Relaxed structures from a DFT study of the reaction B-O-H* + ZrCl4 → B-O-ZrCl3* + HCl (next cycle's ligand exchange; following O-H* + BCl3 → O-BCl2* + HCl and then O-BCl2* + H2O → O-BCl(OH)* + HCl and then O-BCl(OH)* + H2O → O-B(OH)2* + HCl; the grafted B is bonded to one O of the surface) on α-cristobalite SiO2(101) with 4.9 single silanols per nm²

They can include metastable forms, forms that only their symmetry keeps from distorting, and reference structures, such as a clean host or a free molecule. Many lattices were held, and may come from another functional. Learned potentials proposed many of the starting structures, and made any amorphous part.

A slab (1 B, 3 Cl, 16 H, 66 O, 32 Si and 1 Zr atoms), relaxed in r2SCAN+rVV10 with the first 40 atoms held:
119
Lattice="12.8567 0 0 -2.0524 12.6918 0 0 0 25" pbc="T T F"
H 7.08 2.814 6
H 3.353 5.987 6
H -0.375 9.16 6
H 8.755 12.333 6
H 1.73 0.184 6.474
H 10.859 3.357 6.474
H 7.132 6.53 6.474
H 3.405 9.703 6.474
O 5.86 1.102 7.332
O 2.133 4.275 7.332
O 11.262 7.448 7.332
O 7.535 10.621 7.332
Si 6.589 2.542 7.355
Si 2.862 5.715 7.355
Si -0.866 8.888 7.355
Si 8.264 12.061 7.355
Si 2.254 0.294 7.843
O 9.266 0.518 7.774
Si 11.383 3.467 7.843
O 5.539 3.691 7.774
Si 7.656 6.64 7.843
O 1.812 6.864 7.774
Si 3.929 9.813 7.843
O 10.942 10.037 7.774
O 0 2.816 7.898
O 9.129 5.989 7.898
O 5.402 9.162 7.898
O 1.675 12.335 7.898
Si 5.232 0.017 8.345
O 2.383 1.84 8.29
Si 1.505 3.19 8.345
O 11.512 5.013 8.29
Si 10.634 6.363 8.345
O 7.785 8.186 8.29
Si 6.907 9.536 8.345
O 4.058 11.358 8.29
O 7.806 2.577 8.414
O 4.078 5.75 8.414
O 0.351 8.923 8.414
O 9.48 12.096 8.414
Si 9.11 1.721 8.849
Si 1.65 8.066 8.845
Si 10.775 11.237 8.848
O 10.408 2.68 8.864
Si 5.378 4.892 8.857
O 6.679 5.851 8.866
O 2.956 9.018 8.869
O -0.773 12.187 8.867
O 5.259 0.647 9.834
O 1.525 3.826 9.83
O 10.673 7.015 9.817
O 6.913 10.152 9.839
O 8.95 1.139 10.345
O 1.444 7.471 10.331
O 10.527 10.642 10.327
O 5.193 4.338 10.366
O 9.173 5.357 11.19
Si 9.979 6.76 11.243
O 1.753 11.674 11.229
Si 4.6 0.396 11.285
O 0.124 2.141 11.268
Si 0.886 3.57 11.289
O 5.482 8.535 11.346
Si 6.28 9.952 11.305
O 3.589 1.601 11.64
O -0.142 4.769 11.641
O 8.968 7.975 11.566
O 5.289 11.174 11.647
Si 11.063 10.823 11.842
Si 9.451 1.384 11.867
Si 5.677 4.515 11.905
Si 1.913 7.681 11.861
O -0.325 10.164 11.966
O 10.907 0.749 12.135
O 7.158 3.921 12.128
O 3.385 7.053 12.093
O 9.57 2.957 12.209
O 2.073 9.246 12.231
O -1.636 12.381 12.223
Si 8.706 4.312 12.346
O 5.772 6.085 12.314
Si 1.19 10.595 12.295
O 5.751 0.391 12.422
Si 12.466 1.081 12.39
O 2.057 3.598 12.405
O 11.12 6.743 12.387
Si 4.91 7.437 12.382
O 7.449 9.956 12.423
Si 8.765 9.065 12.75
O 8.377 0.649 12.82
Si 3.365 2.725 12.794
Si -0.399 5.914 12.76
O 0.855 6.933 12.815
O 10.047 10.048 12.835
Si 5.077 12.318 12.785
O 4.649 3.712 12.853
O 8.939 5.004 13.802
O 1.293 11.28 13.753
O -0.15 1.695 13.872
O 5.047 8.108 13.909
O 8.418 8.317 14.146
H 5.954 8.381 14.15
H 0.76 1.672 14.204
O 2.998 2.051 14.219
H 9.831 4.923 14.17
O -0.752 5.266 14.207
H 8.759 7.426 14.29
O 4.842 11.682 14.252
H 3.521 1.336 14.615
H -0.134 4.646 14.605
H 5.567 11.285 14.751
B 2.033 11.16 14.891
O 2.63 9.979 15.237
Cl 2.933 6.414 15.376
O 2.084 12.29 15.658
Zr 3.775 8.583 15.878
Cl 5.986 9.472 16.328
H 2.636 12.2 16.441
Cl 3.16 8.588 18.144

A slab (1 B, 3 Cl, 16 H, 66 O, 32 Si and 1 Zr atoms), relaxed in r2SCAN+rVV10 with the first 40 atoms held:
119
Lattice="12.8567 0 0 -2.0524 12.6918 0 0 0 25" pbc="T T F"
H 7.08 2.814 6
H 3.353 5.987 6
H -0.375 9.16 6
H 8.755 12.333 6
H 1.73 0.184 6.474
H 10.859 3.357 6.474
H 7.132 6.53 6.474
H 3.405 9.703 6.474
O 5.86 1.102 7.332
O 2.133 4.275 7.332
O 11.262 7.448 7.332
O 7.535 10.621 7.332
Si 6.589 2.542 7.355
Si 2.862 5.715 7.355
Si -0.866 8.888 7.355
Si 8.264 12.061 7.355
Si 2.254 0.294 7.843
O 9.266 0.518 7.774
Si 11.383 3.467 7.843
O 5.539 3.691 7.774
Si 7.656 6.64 7.843
O 1.812 6.864 7.774
Si 3.929 9.813 7.843
O 10.942 10.037 7.774
O 0 2.816 7.898
O 9.129 5.989 7.898
O 5.402 9.162 7.898
O 1.675 12.335 7.898
Si 5.232 0.017 8.345
O 2.383 1.84 8.29
Si 1.505 3.19 8.345
O 11.512 5.013 8.29
Si 10.634 6.363 8.345
O 7.785 8.186 8.29
Si 6.907 9.536 8.345
O 4.058 11.358 8.29
O 7.806 2.577 8.414
O 4.078 5.75 8.414
O 0.351 8.923 8.414
O 9.48 12.096 8.414
Si 9.111 1.723 8.848
Si 1.648 8.065 8.85
Si 10.775 11.237 8.848
O 10.41 2.679 8.865
Si 5.378 4.892 8.858
O 6.68 5.85 8.865
O 2.954 9.02 8.87
O -0.771 12.185 8.869
O 5.243 0.621 9.846
O 1.543 3.838 9.82
O 10.668 7.015 9.819
O 6.93 10.157 9.836
O 8.957 1.146 10.348
O 1.429 7.488 10.343
O 10.521 10.655 10.331
O 5.194 4.325 10.36
O 0.18 2.111 11.233
O 9.218 5.336 11.21
Si 4.609 0.39 11.31
Si 0.908 3.558 11.273
Si 10.007 6.748 11.261
O 5.497 8.5 11.293
Si 6.294 9.907 11.294
O 1.791 11.653 11.336
O -0.15 4.729 11.621
O 8.986 7.948 11.613
O 5.289 11.128 11.642
O 3.601 1.591 11.668
Si 11.063 10.818 11.845
Si 9.486 1.378 11.864
Si 5.696 4.512 11.894
Si 1.938 7.643 11.869
O -0.329 10.142 11.946
O 3.416 7.029 12.038
O 10.947 0.751 12.111
O 7.175 3.9 12.095
O 9.584 2.941 12.242
O -1.608 12.369 12.248
O 5.807 6.076 12.298
O 2.059 9.202 12.303
Si 1.172 10.55 12.344
O 5.801 0.412 12.414
Si 12.505 1.08 12.375
O 2.075 3.61 12.388
Si 8.714 4.297 12.357
O 11.174 6.747 12.381
Si 4.937 7.433 12.386
O 7.453 9.936 12.421
Si 5.112 12.312 12.723
O 8.432 0.597 12.808
Si 3.377 2.739 12.805
O 4.668 3.715 12.85
Si -0.378 5.867 12.754
O 0.91 6.849 12.831
Si 8.77 9.057 12.778
O 10.047 10.051 12.84
O -0.114 1.746 13.837
O 8.919 4.993 13.814
O 1.191 11.146 13.849
O 4.993 8.101 13.869
H 0.795 1.721 14.177
O 2.998 2.085 14.231
H 9.792 4.881 14.216
O -0.741 5.185 14.184
O 8.441 8.347 14.196
O 4.894 11.627 14.212
H -0.285 4.373 14.431
H 8.799 7.468 14.362
H 5.828 8.068 14.353
H 5.524 10.933 14.474
H 3.568 1.394 14.635
B 2.034 11.45 14.855
H 2.856 9.594 15.275
O 2.384 12.684 15.265
O 2.707 10.481 15.625
Cl 7.293 1.578 16.052
Zr 4.077 12.252 16.373
Cl 5.688 10.497 16.799
Cl 3.173 12.474 18.517

A slab (1 B, 3 Cl, 16 H, 66 O, 32 Si and 1 Zr atoms), relaxed in r2SCAN+rVV10 with the first 40 atoms held:
119
Lattice="12.8567 0 0 -2.0524 12.6918 0 0 0 25" pbc="T T F"
H 7.08 2.814 6
H 3.353 5.987 6
H -0.375 9.16 6
H 8.755 12.333 6
H 1.73 0.184 6.474
H 10.859 3.357 6.474
H 7.132 6.53 6.474
H 3.405 9.703 6.474
O 5.86 1.102 7.332
O 2.133 4.275 7.332
O 11.262 7.448 7.332
O 7.535 10.621 7.332
Si 6.589 2.542 7.355
Si 2.862 5.715 7.355
Si -0.866 8.888 7.355
Si 8.264 12.061 7.355
Si 2.254 0.294 7.843
O 9.266 0.518 7.774
Si 11.383 3.467 7.843
O 5.539 3.691 7.774
Si 7.656 6.64 7.843
O 1.812 6.864 7.774
Si 3.929 9.813 7.843
O 10.942 10.037 7.774
O 0 2.816 7.898
O 9.129 5.989 7.898
O 5.402 9.162 7.898
O 1.675 12.335 7.898
Si 5.232 0.017 8.345
O 2.383 1.84 8.29
Si 1.505 3.19 8.345
O 11.512 5.013 8.29
Si 10.634 6.363 8.345
O 7.785 8.186 8.29
Si 6.907 9.536 8.345
O 4.058 11.358 8.29
O 7.806 2.577 8.414
O 4.078 5.75 8.414
O 0.351 8.923 8.414
O 9.48 12.096 8.414
Si 9.101 1.719 8.849
O 10.41 2.669 8.867
Si 5.38 4.893 8.853
O 6.682 5.849 8.866
Si 1.651 8.067 8.859
O 2.955 9.02 8.866
Si 10.776 11.24 8.853
O -0.771 12.188 8.868
O 5.31 0.638 9.827
O 10.669 7.001 9.824
O 6.918 10.177 9.825
O 1.528 3.787 9.851
O 8.856 1.145 10.334
O 5.196 4.322 10.355
O 1.457 7.526 10.371
O 10.541 10.692 10.355
Si 4.631 0.348 11.249
O 9.239 5.291 11.214
O 5.506 8.475 11.238
O 1.768 11.636 11.191
O 0.078 2.102 11.26
Si 0.871 3.512 11.3
Si 10.006 6.718 11.264
Si 6.269 9.905 11.274
O 3.591 1.558 11.533
O 8.973 7.907 11.61
O 5.234 11.09 11.639
O -0.116 4.731 11.67
Si 9.375 1.322 11.856
Si 5.69 4.518 11.887
Si 1.934 7.705 11.912
Si 11.033 10.847 11.889
O 10.836 0.654 11.992
O -0.341 10.226 12.032
O 7.162 3.908 12.119
O 3.411 7.101 12.125
O 9.538 2.879 12.258
O 5.774 6.072 12.301
O 2.025 9.266 12.347
Si 1.184 10.636 12.327
O 5.739 0.348 12.419
Si 12.343 1.073 12.376
O 2.039 3.475 12.436
Si 8.716 4.265 12.366
O 11.169 6.732 12.386
Si 4.958 7.464 12.39
O 7.446 9.921 12.381
O -1.7 12.395 12.357
Si 3.411 2.671 12.687
O 8.331 0.567 12.825
O 4.636 3.697 12.812
Si -0.368 5.885 12.783
O 0.899 6.888 12.846
Si 8.742 9.033 12.755
O 10.026 10.018 12.842
Si 5.045 12.219 12.794
O 1.295 11.494 13.717
H 3.187 0.812 13.846
O 12.384 1.824 13.808
O 8.94 4.969 13.817
O 5.143 8.166 13.843
O 3.284 1.759 14.076
H 9.826 4.884 14.198
O -0.734 5.227 14.222
H 6.047 8.216 14.187
O 8.383 8.318 14.17
H 8.717 7.425 14.319
H 4.577 10.645 14.317
O 4.896 11.555 14.259
H 0.141 1.608 14.52
H -0.24 4.455 14.523
B 1.822 11.367 14.989
O 2.39 10.184 15.341
O 1.729 12.437 15.822
Cl 5.342 3.097 16.073
H 2.71 10.186 16.248
Zr 3.572 1.591 16.41
Cl 1.338 2.47 16.394
Cl 3.745 1.248 18.727
